{"compound": "aqueous cleavage of the Si-O bond of Si(OSiH3)2(CH3)-OSiH3 (a cluster model of a low-k organosilicate) by water (helped by F⁻)", "system": "associative pathway, 3 additional explicit waters, etchant concentration 1 mol/L", "method": "ωB97M-V/SMD//B3LYP-D4", "remark": "this method missed its lab check", "gas-phase electronic part of the Gibbs energy barrier at 25 °C [kJ/mol]": -28.8, "continuum solvation part of the Gibbs energy barrier at 25 °C [kJ/mol]": 63.3, "zero-point part of the Gibbs energy barrier at 25 °C [kJ/mol]": 7.5, "thermal enthalpy part of the Gibbs energy barrier at 25 °C [kJ/mol]": -4.8, "entropic (-TΔS) part of the Gibbs energy barrier at 25 °C [kJ/mol]": 66.2}
{"compound": "In-Ga-Zn oxide (amorphous, 1:2:1 metal atomic ratio)", "system": "Ga atom (bonded to 4 O at 1.80 to 1.87 Å), quenched structure 4, no defects", "method": "r2SCAN", "remark": "such values missed their lab check; a learned potential made the glass", "quadrupole coupling C_Q of ⁷¹Ga [MHz]": 11.6, "field-gradient asymmetry η": 0.68}
{"compound": "W(110) with Cr in a quarter of its top layer", "method": "PBEsol", "remark": "the added element's arrangement is assumed", "d-band centre of top-layer Cr relative to the Fermi level [eV]": -0.05, "d-band centre of top-layer W relative to the Fermi level [eV]": 0.00}
{"compound": "gas-phase reaction CH2NH → CH2N + H", "method": "rev-vdW-DF2//PBE0-D3(BJ)", "reaction enthalpy at 298 K [kJ/mol]": 365.7}
{"compound": "layered hexagonal (held flat) AlN with Li on 16.7% of the cation sites and V on 16.7% of the cation sites", "system": "stress-free, one quasi-random Al32Li8V8N48 cell", "method": "PBEsol", "remark": "the same calculation in HSE06 missed its lab check; a structure wasn't relaxed in its final electronic state; an electronic state is unsure; a structure has almost no gap, so the k-mesh may be too coarse", "calculated band gap (counting any defect levels) [eV]": 0.0}
{"compound": "a-Ga-Zn-O (cation ratio Ga:Zn = 1:2)", "system": "Zn atom (bonded to 4 O; 3.42 Å from the defect) at an O vacancy holding two H (charge +2; as one H on metal and a hydroxyl; the missing O was bonded to 2 Ga and 1 Zn; nearest metals Ga at 1.8 Å, Ga at 1.9 Å, Zn at 2.3 Å, Zn at 2.7 Å and Zn at 3.6 Å)", "method": "r2SCAN", "remark": "not checked against measurements; a learned potential made the glass; without the cell's charged background, about 0.2 eV higher per unit of positive charge; with the core hole its sign may differ", "initial-state Zn 1s binding-energy shift (relative to its element's mean in the defect-free film) [eV]": 0.34, "initial-state Zn 1s binding-energy shift (relative to the same atom without the defect) [eV]": 0.07}
{"compound": "the aqueous cleavage of the Si-N bond of Si(OH)3-N(SiH3)2 (a cluster model of silicon nitride) by water (helped by H3PO4)", "system": "3 further explicit waters, etchant at 1 mol/L, associative path", "method": "LC-ωPBE-D3(BJ)/SMD//B3LYP-D4", "remark": "this method missed its lab check; the change with temperature is unreliable; ωB97M-V's Si-N barriers are far below those from measured etch rates", "log10 of the Eyring rate per bond in s⁻¹ (80 °C, 1 mol/L of etchant)": -0.6, "log10 of the Eyring rate per bond in s⁻¹ (160 °C, 1 mol/L of etchant)": -0.2}
{"compound": "rutile TiO2 with 1 Mg for Ti and 1 interstitial Mg in 16 formula units", "system": "lowest arrangement found, stress-free, space group Cm, the ideal rutile cell's axes a ≤ b", "method": "PBEsol", "remark": "the same calculation in PBEsol on the r2SCAN+rVV10 structure missed its lab check; the rutile cell can't hold a distortion that may lower it", "optical permittivity along a": 6.09, "optical permittivity along b": 6.06, "optical permittivity along c": 7.46}
{"compound": "β-Ga2O3 (C2/m) with substitutional W_Ga at a concentration of 3.2×10²¹ cm⁻³ (8.33% of Ga sites)", "system": "charge-neutral periodic doping, site bonded to 6 oxygen atoms, cell fixed to the undoped r2SCAN lattice, dopant site symmetry m, no spin-orbit interaction", "method": "HSE06 on r2SCAN geometries", "remark": "this method missed its lab check; other states lie between the host-like edges", "calculated change in the band gap on doping (between the host-like band edges) [eV]": 0.304}
{"compound": "SiF3N(CH3)2/TiSi2(021) adsorption system (C49 phase, Si outermost layer, axes ordered a < c < b)", "method": "detailed balance with unit sticking on rev-vdW-DF2", "remark": "this method missed its lab check on binding energies", "log10 of the desorption rate constant in s⁻¹ (200 °C)": 12.2, "log10 of the desorption rate constant in s⁻¹ (300 °C)": 13.0, "log10 of the desorption rate constant in s⁻¹ (400 °C)": 13.5}
{"compound": "corundum (Al2O3)", "system": "nearest-neighbor H_i–F_O pair, charge -1, spin 1/2, about C1 symmetry, nucleus: F with 2 Al at 1.82 to 1.95 Å and 1 H at 2.00 Å, part of the defect, 2.87 Å from the atom with the most spin", "method": "r2SCAN on HSE06 geometries", "remark": "this charge is never the stable one; in a test radical the isotropic part was over 25% off the all-electron value", "isotropic ¹⁹F hyperfine coupling a [MHz]": 349, "axial ¹⁹F hyperfine coupling b (A∥ = a + 2b) [MHz]": 88.4}
{"compound": "tetragonal (P42/nmc) ZrO2 with Si on 6.25% of the cation sites", "system": "clamped to the polar phase's (001) plane at -2% biaxial strain, in its own lowest orientation, one quasi-random Zr30Si2O64 cell", "method": "LDA", "remark": "the same calculation in r2SCAN+rVV10 missed its lab check", "energy relative to the polar Pca21 film [meV per formula unit]": -54.3}
{"compound": "adatom of S on the S face on free-standing monolayer MoSSe (Janus 2H)", "method": "r2SCAN+rVV10", "remark": "such values missed their lab check", "transition level above valence band (+1/0) [eV]": -0.29, "transition level below conduction band (+1/0) [eV]": 1.96, "transition level relative to the vacuum level (+1/0) [eV]": -6.17}
{"compound": "diamond cubic Si", "system": "nearest-neighbor F_i–Zn_Si pair, charge +1, spin 1, about Cs symmetry, nucleus: Zn with 1 F at 2.09 Å and 3 Si at 2.42 to 2.44 Å, part of the defect, 2.44 Å from the atom with the most spin", "method": "r2SCAN on HSE06 geometries", "remark": "the ground state is unsure; not fully relaxed; sensitive to the k-mesh", "quadrupole coupling eQVzz/h of ⁶⁷Zn [MHz]": 31.1, "net spin on the atom (in its Voronoi cell) [electrons]": 0.194}
{"compound": "Ir", "space_group": "No. 225", "system": "isolated 0.67 nm thick (111) slab, 3 atomic layers thick, top surface covered by an ordered chlorine overlayer at 7.8 atoms nm⁻², T = 300 K, current ∥ [10-1]", "method": "PBEsol + non-self-consistent spin-orbit coupling on rescaled r2SCAN geometries", "remark": "not checked against measurements; the adsorbed atoms are so close that they probably repel and overlap", "ballistic conductance per width (Fermi level shifted by -0.2 eV) [G₀/nm]": 12.6, "ballistic conductance per width (Fermi level shifted by -0.1 eV) [G₀/nm]": 12.5, "ballistic conductance per width (Fermi level shifted by +0.1 eV) [G₀/nm]": 12.4, "ballistic conductance per width (Fermi level shifted by +0.2 eV) [G₀/nm]": 12.0}
{"compound": "methyl-terminated amorphous SiO2 with residual OH (2.8 Si-CH3 and 1.4 OH per nm²), a model of SiOCH", "system": "dicarbonyl(cyclopentadienyl)(ethyl)ruthenium adsorbed on a full inhibitor layer of bis(dimethylamino)dimethylsilane (bound by SiMe2(NMe2)2 + H* → SiC4H12N* + C2H7N; 0.7 per nm²), A = 1.45 nm² per cell", "method": "transition-state theory on optB88-vdW//r2SCAN+rVV10", "remark": "not checked against measurements; one patch of a glass that a learned potential made; the slab may have a lower form; with estimated vibrations", "Arrhenius activation energy of molecular desorption (250 °C) [eV]": 0.77, "log10 of the rate constant of molecular desorption in s⁻¹ (150 °C)": 8.8, "log10 of the rate constant of molecular desorption in s⁻¹ (250 °C)": 10.5, "log10 of the rate constant of molecular desorption in s⁻¹ (350 °C)": 11.7}
{"compound": "AlF adsorbate on Al-terminated γ-TiAl (110)", "method": "RPBE//rev-vdW-DF2", "remark": "the same calculation in rev-vdW-DF2 missed its lab check", "adsorption energy (negative if bound) [eV]": -1.89, "formation energy (against Al(s), HF(g) and H2(g)) [eV]": -1.83}
{"compound": "ligand redistribution WOF4(g) + Zn(C2H5)2(g) → WO(C2H5)F3(g) + Zn(C2H5)F(g)", "method": "ωB97X-D3(BJ)", "W-C distance (new bond in the first product) [Å]": 2.11, "W-C Mayer bond order (new bond in the first product)": 1.00, "Hirshfeld charge on the W in the first product [e]": 0.90, "Zn-F distance (new bond in the second product) [Å]": 1.76, "Zn-F Mayer bond order (new bond in the second product)": 0.79, "Hirshfeld charge on the Zn in the second product [e]": 0.56}
{"compound": "amorphous In-Ga oxide (In:Ga = 2:1)", "system": "O atom (bonded to 2 In and 2 Ga; 2.58 Å from the defect) at interstitial H (charge -1; as a hydroxyl; nearest metals Ga at 2.4 Å, In at 2.4 Å, Ga at 2.4 Å, In at 2.7 Å and Ga at 2.7 Å)", "method": "LAK on r2SCAN geometries", "remark": "such values missed their lab check; a learned potential made the glass; the structure isn't a minimum in HSE06; metals trap two of the electrons, and in HSE06 such forms are almost never as stable as charge +1", "quadrupole coupling C_Q of ¹⁷O [MHz]": -3.21}
{"compound": "electron-attachment-induced fragmentation of vapor-phase AsO2H into As(O)H⁻ and neutral O", "method": "r2SCAN-D4//ωB97X-D3(BJ)", "remark": "not checked against measurements", "thermochemical threshold energy at 0 K [eV]": 2.29}
{"compound": "hexagonal GeO2", "system": "nearest-neighbor H_i–F_O pair, minimum-energy configuration at every charge state", "method": "HSE06", "remark": "the pair may not be bound; not checked against measurements", "slope of the formation energy with tensile biaxial strain in the (001) plane (charge +2, Fermi level at the valence band top) [meV/%]": 35, "slope of the formation energy with tensile strain under uniaxial stress along [100] (charge +2, Fermi level at the valence band top, minimum over orientations) [meV/%]": -19, "slope of the formation energy with tensile strain under uniaxial stress along [100] (charge +2, Fermi level at the valence band top, maximum over orientations) [meV/%]": 45}
{"compound": "β-Si3N4", "space_group": "P63/m", "system": "C on N's site next to C on Si's site, charge 0, Cs symmetry, local vibrational mode: the 3rd highest of 3, in a phonon gap", "method": "HSE06 at r2SCAN's lattice", "remark": "its lab check passed, but had no case like this; may lie within the host's longitudinal optical band", "harmonic wavenumber [cm-1]": 773}
{"compound": "CH3O on Al-terminated theta-CuAl2(001)", "system": "in-plane cell area 1.46 nm²", "method": "rev-vdW-DF2", "remark": "not checked against measurements; the surface itself rearranges", "mean formation energy per adsorbate (5.5 per nm², against CH4(g), H2O(g) and H2(g)) [eV]": -0.39, "mean formation energy per adsorbate (8.2 per nm², against CH4(g), H2O(g) and H2(g)) [eV]": -0.38}
{"compound": "[Si(C3H3O4)(OH)3] in water", "system": "tetrahedral, singlet, ligand bound by 1 carboxyl O, protonated at carboxyl O; ligand, in any protonation state: malonate", "method": "B3LYP-D4/C-PCM with no outer waters", "O-H bond length of the most positive H [Å]": 0.977, "zero-point energy [kJ/mol]": 286.9, "coordination number of Si": 4}
{"compound": "regular Al-O bond near the interface of Al2O3 on GaN(0001)", "system": "1.6 Å into the amorphous Al2O3 from interface 1, the Ga face, (0001), of GaN against Al2O3, total charge 0, reaction: Al-O + H2O → Al-OH + H-O", "method": "HSE06", "remark": "one path at one site in one model; the bonds that change differ from those named; more than one step, with one saddle converged; not checked against measurements", "forward barrier [eV]": 1.07, "reverse barrier [eV]": 0.56}
{"compound": "free-standing HfO2 slab (parent phase: tetragonal P42/nmc, orientation: (101), cation layers: 5)", "system": "indices for (a, b, c) = (3.6, 3.6, 5.2) Å, 3 H2O(ads) per 45 Å² on each side", "method": "one-shot HSE06 on r2SCAN+rVV10 orbitals and geometries", "remark": "not checked against measurements; it may have no barrier to the lower form; only metastable", "energy relative to the bulk monoclinic (P21/c) phase and free H2O at 0 K [meV per cation]": 148.3}
{"compound": "the fcc Cu(111) / 7 atomic planes of bcc Mo(110) / fcc Cu(111) junction", "system": "listed from the bottom up, matched at 10:8:10 surface cells, strained by up to 1.1%, each crystal's close-packed rows turned from the last one's by 6° then 6°, the two leads aligned", "method": "PBEsol + Landauer transport", "remark": "the same calculation in r2SCAN missed its lab check on sharp joins of pure metals; an idealized interface", "specific resistance [fΩ m²]": 1.96, "mean electron reflection probability [%]": 68.6, "Landauer conductance per area [×10¹⁵ S/m²]": 0.3496}
{"compound": "Al-doped Pd(111) (one substitutional Al in the topmost layer)", "method": "rev-vdW-DF2", "remark": "this method missed its lab check on pure metals", "substitution energy (Al taken from solid Al, Pd returned to solid Pd) [eV]": -2.70, "segregation energy (from the like site 4.5 Å deep, negative if this site is favored) [eV]": 0.15}
{"compound": "SiFI3 adspecies on the Si termination of NbSi2(10-12)", "method": "rev-vdW-DF2", "remark": "this method missed its lab check on binding energies", "harmonic free energy of adsorption at 10 Pa (200 °C) [eV]": 0.59, "harmonic free energy of adsorption at 10 Pa (300 °C) [eV]": 0.85, "harmonic free energy of adsorption at 10 Pa (400 °C) [eV]": 1.12}
{"compound": "monoclinic HfO2 (P21/c) missing 1.56% of its O atoms, with the resulting vacancies uncompensated", "system": "in-plane lattice fixed to that of the (111)-oriented polar phase under 0% biaxial strain, own lowest-energy orientation, Hf32O63 supercell", "method": "r2SCAN", "remark": "not checked against measurements; the monoclinic phase is strongly distorted", "energy relative to the polar Pca21 film [meV per formula unit]": 29.4}
{"compound": "surface reaction Si2H6* + F* ⟶ SiH3SiH2* + HF* on the Mo(111) slab", "method": "optB88-vdW//rev-vdW-DF2", "remark": "not checked against measurements", "reaction energy (each species adsorbed separately) [eV]": 0.15}
{"compound": "orthorhombic NiSi", "space_group": "No. 62", "system": "migration of the Mo_Ni–V_Ni pair, path: the lowest for long-range travel along one line", "method": "RPBE", "remark": "a rival form or path lies close; not checked against measurements", "migration volume (positive if pressure raises the barrier) [Å³]": 9.9, "slope of the migration barrier with tensile biaxial strain in the (001) plane [meV/%]": 1, "slope of the migration barrier with tensile strain under uniaxial stress along [100] [meV/%]": 26}